With HSE12+SOC, we obtain for the (11-20) face of rhombohedral Ba2PI (R-3m, rhombohedral) (t_film = 11.7 Å) an ionization energy of 3.51 eV.

With vdW-DF, we obtain for Tl4ZrSe4 (C2/m) a hole mass (harmonic mean over directions) of 0.383 m_e.

With SevenNet-0 (machine-learned potential), we obtain for cubic MoVNb2 (Fm-3m, cubic) a formation energy of -0.07 eV per atom.

Calculations on phosphorus incorporated on the oxygen sublattice (next to 1 Al) in tetragonal Al2Ca3O6 (I4/mmm, tetragonal) (substituted fraction x = 1/30) with r²SCAN yield a substitution energy of 7.60 eV.

With MACE-MPA-0 (machine-learned potential), we obtain for CoNbGe2 (P4/nmm) a shear modulus (Hill average) of 85.56 GPa, a Young's modulus (Hill average) of 219.9 GPa, an elastic constant C11 of 262.4 GPa, an elastic constant C12 of 135.3 GPa, an elastic constant C13 of 135.7 GPa and an elastic constant C33 of 207.6 GPa.

With rVV10, we obtain for an ultrathin sheet of rhombohedral Li2TeI6 (R-3, rhombohedral) (layer number N = 1) a hole mass (harmonic mean over directions) of 0.603 m_e.

With HSE06, we obtain for Se substituting for S in AgInGeS4 (I-4) (1 in 20) a lattice constant a of 5.961 Å, a lattice constant c of 9.993 Å, a mean distance from the doped site to its 3 nearest neighbours of 2.535 Å and a change in volume per atom of 0.649 %.

With r²SCAN, we obtain for neutral antisite sulfur on the carbon sublattice in trigonal Y4CNS2 (P-3m1, trigonal) (supercell size: 32 atoms, reference: pure elements) a formation energy of -2.62 eV.

With HSE06, we obtain for rhombohedral Rh3Ta (R-3m, rhombohedral) a density of states within about 0.4 eV of the Fermi level of 0.458 states/eV per atom.

Calculations on the (001) face of cubic SnSrF6 (Fm-3m, cubic) (t_film = 13.1 Å) with PBEsol yield a surface energy of 0.28 J/m².

Calculations on cubic AgScKFrCl6 (F-43m, cubic) with HSE06 yield a theoretical band gap of 4.96 eV.

With HSE06, we obtain for monoclinic W4Lu3YN12 (C2, monoclinic) a volume of 15.2 Å³ per atom.

With PBEsol, we obtain for zinc incorporated on the gallium sublattice in hexagonal GaSrSi (P-6m2, hexagonal) (substituted fraction x = 1/8) a substitution energy of -0.02 eV.

Calculations on orthorhombic Cu2SiSeTe2 (Cmc21, orthorhombic) with r²SCAN yield a theoretical band gap of 0.49 eV.

Calculations on a (110) film of FeCoAl2 (about 8 Å thick, with Pt for the outermost Co) with PBEsol yield a density of states within about 0.2 eV of the Fermi level of 0.861 states/eV per atom, a spin polarisation near the Fermi level of -35.93 % and a largest spin moment on one atom of 1.599 μB.

With HSEsol+SOC, we obtain for the (10-10) face of hexagonal Bi2Ti6P (P-62m, hexagonal) (t_film = 6.3 Å) a theoretical band gap of 0.00 eV.